First-principles data

| crystal | symmetry | case | theory | net moment [μB/atom] |
|---|---|---|---|---|
| Cs2MoI3Br3 | #164 | - | r2SCAN+rVV10 | 0.2 |
| Mn6CN2 | #162 | under 10 GPa | PBEsol | 1.1 |
| Fe2CoNiB4 | #38 | +1% biaxial strain in (010), no Poisson relaxation | PBEsol | 0.2 |
| La2Er2In2O | #139 | - | r²SCAN | 0.8 |
| CrRuFeAl | #216 | - | TM | 0.3 |
| FePdS2 | #187 | uniaxially strained by -2% along [0001] | r²SCAN | 0.6 |
| Sc2NiGaO6 | R3 | on the lattice of Sc2NiAlO6 | v2-sregTM | 0.1 |
| Ru3Ge | #221 | - | rVV10 | 0.4 |